uncovered (0001) face of ruthenium, surface Ru atom (bonded to 9 Ru, and to W of the adsorbate; 0.1 Å above the adsorbate-free surface's top heavy atom; one of 2 alike) beside the adsorbed product of the step WF4* → WF3* + F* (earlier: WF6 dissociates at its bond to F, then the fragment gives F to the face), adsorbed at a surface density of 0.99 × 10¹⁴ per cm² by r2SCAN ΔSCF on r2SCAN+rVV10 geometries (remark: its lab check passed, but had no case like this; the product may have lower forms) => core-level Ru 3d5/2 binding energy (from the Fermi level, calibrated to one measured line) 279.71 eV, core-level Ru 3d5/2 binding-energy shift (relative to the substrate's own line) -0.29 eV, initial-state part of the Ru 3d5/2 shift (relative to the substrate's own line) -0.40 eV, final-state (screening) part of the Ru 3d5/2 shift (relative to the substrate's own line) 0.11 eV